LAK ΔSCF on r2SCAN geometries gives an O atom (of a hydroxyl; neighbours In at 2.19 Å (which has 6 O), In at 2.24 Å (6 O), In at 2.48 Å (6 O); H at 0.979 Å; 0.98 Å from the defect) at interstitial H (charge +1; as a hydroxyl; nearest metals In at 2.5 Å, In at 2.7 Å, In at 2.9 Å, In at 3.0 Å and In at 3.1 Å) in amorphous indium gallium oxide with an atomic In:Ga ratio of 3:1 (remark: a learned potential made the glass; without the cell's charged background, about 0.2 eV higher per unit of positive charge) a ΔBE(O 1s) relative to the O mean in the defect-free film of 1.90 eV. DFT-r2SCAN gives a Ga atom (neighbours O at 1.83, 1.85 and 1.86 Å; H at 1.57 Å; nearest metal Zn at 3.01 Å; 1.57 Å from the defect) at an O vacancy with one H 3.1 Å away (charge -1; as H on metal; the missing O was bonded to 3 Ga; the metals nearest to the vacant site are Ga at 1.6 Å, Ga at 2.3 Å, Ga at 2.6 Å, Ga at 3.0 Å and Zn at 3.2 Å) in amorphous In-Ga-Zn-O (In:Ga:Zn = 1:4:1) (remark: such values missed their lab check; a learned potential made the glass; it may ionize in a larger cell; metals trap two of the electrons, and in HSE06 such forms are almost never as stable as charge +1; includes a lasting rearrangement of the glass) a ⁷¹Ga quadrupolar coupling constant C_Q of 14.1 MHz and an asymmetry ηQ of the quadrupole coupling tensor of 0.28. RPBE ΔSCF on r2SCAN+rVV10 geometries predicts that a C atom (in CH3; bonded to 3 H, and to 3 Cu of the surface) of the adsorbed product of the step Pt(MeCp)Me3 → Pt(MeCp)Me2* + Me* on bare Cu(111) (coverage 1.14 per nm²) (remark: its lab check passed, but had no case like this; the product may have lower forms) has an EB(C 1s) (EF = 0, calibrated to one experimental line) of 283.87 eV. binary-encounter-Bethe (BEB) theory on G0W0 levels//ωB97X-D3(BJ) gives gaseous SiHCl (name: chlorosilylene) (remark: this method missed its lab check) a peak total electron-impact ionisation cross-section of 7.64 Å².